Computed values

Na2NiBr4 [Cmmm]
functional: r2SCAN+U+rVV10
volume: 26.8 Å^3/atom